Computed values

At the r2SCAN+rVV10 level, a surface O atom (bonded to Si, and to Al of the adsorbate; 0.4 Å below the adsorbate-free surface's top heavy atom) beside the adsorbed product of the step O-AlCl2* + H2O → O-AlCl(OH)* + HCl (earlier: AlCl3 monomer binds at O-H and loses Cl as HCl) on α-cristobalite SiO2(101) surface with 4.9 single silanol groups per nm² (adsorbed at a surface density of 0.61 × 10¹⁴ per cm²) (remark: the product may have lower forms) shows a d(O–Si) of 1.59 Å and a length of the O-Al bond to the adsorbed species of 1.71 Å.